## substitutional N on the O site near the interface of SiO<sub>2</sub> on the polar faces of GaN, 6.0 Å into the amorphous SiO2 from interface 2, the N face, (000-1), of GaN against SiO2, at a site bonded to 2 Si
HSE06 results
remark: one site in one model; this method missed its lab check
transition level above valence band of GaN (0/-1): 2.84 eV
transition level below conduction band of GaN (0/-1): 0.37 eV
transition level above valence band of amorphous SiO2 (0/-1): 3.87 eV
transition level below conduction band of amorphous SiO2 (0/-1): 3.61 eV

## O vacancy close to the GaN(0001)/Al<sub>2</sub>SiO<sub>5</sub> interface, 4.0 Å into the amorphous Al2SiO5 from interface 1, the Ga face, (0001), of GaN against Al2SiO5, at a site bonded to 2 Al + 1 Si
HSE06 results
remark: one site in one model; a nearby site is lower; a lower state of another sort isn't counted; includes a wider rearrangement of the stack; a lower structure may be missing; this method missed its lab check
transition level above valence band of GaN (+2/0): 2.77 eV
transition level below conduction band of GaN (+2/0): 0.44 eV
transition level above valence band of amorphous Al2SiO5 (+2/0): 3.62 eV
transition level below conduction band of amorphous Al2SiO5 (+2/0): 2.10 eV

## S on N's site with added H near the interface of Al2O3 on GaN(0001), 4.1 Å into the GaN from interface 1, the Ga face, (0001), of GaN against Al2O3
TASK results
remark: one site in one model; its depth differs with its charge; the same calculation in HSE06 missed its lab check
transition level above valence band of GaN (+2/0): 2.36 eV

## N vacancy near the interface of a Si<sub>3</sub>N<sub>4</sub> layer on the polar faces of GaN, 1.4 Å into the GaN from interface 1, the Ga face, (0001), of GaN against Si3N4
TASK results
remark: one site in one model; a metastable level in HSE06; the defect moves or rebonds away from this site; the same calculation in HSE06 missed its lab check
transition level above valence band of GaN (0/-1): 1.76 eV